Computed values

DFT-r2SCAN gives an O atom (bonded to 2 In and 1 Zn; to 2 In and 2 Zn without the defect; 3.10 Å from the defect) at interstitial H (charge +1; as a hydroxyl; nearest metals Zn at 2.5 Å, Zn at 2.5 Å, Zn at 2.6 Å, In at 2.7 Å and In at 3.2 Å) in amorphous oxide with a metal composition of In:Ga:Zn = 2:1:3 (remark: not checked against measurements; a learned potential made the glass; includes a lasting rearrangement of the glass; without the cell's charged background, about 0.2 eV higher per unit of positive charge; with the core hole its sign may differ) an initial-state O 1s binding-energy shift (relative to its element's mean in the defect-free film) of -0.45 eV and an initial-state O 1s binding-energy shift (relative to the same atom without the defect) of -0.29 eV.
DFT-r2SCAN predicts that an O atom (bonded to 2 In and 1 Ga; to 3 In and 1 Ga without the defect; 1.69 Å from the defect) at an O vacancy (charge +2; the missing O was bonded to 2 In and 1 Ga; nearest metals Ga at 2.1 Å, In at 2.5 Å, In at 2.7 Å, In at 3.1 Å and In at 3.2 Å) in amorphous In-Ga mixed oxide with a molar In-to-Ga ratio of 3:1 (remark: not checked against measurements; a learned potential made the glass; without the cell's charged background, about 0.2 eV higher per unit of positive charge; with the core hole its sign may differ) has an initial-state O 1s binding-energy shift (relative to its element's mean in the defect-free film) of 0.34 eV and an initial-state O 1s binding-energy shift (relative to the same atom without the defect) of 0.37 eV.